Calculated properties

Crystal	Symmetry	Case	Functional	Remark	Computed band gap [eV]
Cu<sub>2</sub>SnTe<sub>3</sub>	Imm2	(010)-plane biaxial strain: +2%	HSE12s	doubtful	0.3
PdCo3GeSi3	R3	-	N12	-	0.0
barium aluminum niobate (Ba<sub>2</sub>AlNbO<sub>6</sub>)	Fm-3m	-	DFT (r2SCAN)	-	3.5
MgNOSc	P4/mmm	-	DD-RSH-CAM	-	2.4
GaIn<sub>3</sub>S<sub>2</sub>Se<sub>2</sub>	R3m	-	r2SCAN+D3(BJ)-ATM	-	1.1
MgMoF6	R-3	-	DFT (LDA)	-	0.0
AlAs<sub>3</sub>BGa	P3m1	at 7.5 gigapascals	hybrid DFT (HSE06)	-	1.3
Mo<sub>5</sub>W	P-3m1	-	AM05	-	0.0